HSE06 ΔSCF on r2SCAN+rVV10 geometries predicts that a surface Al atom (bonded to 3 O, and to C of the adsorbate; 0.5 Å above the adsorbate-free surface's top heavy atom) beside intact adsorbed C2H2 on bare α-Al2O3(0001) (coverage 0.73 per nm²) has an aluminum 2p3/2 core-electron binding energy shift (ΔCEBE) from the same level in the substrate of -0.51 eV.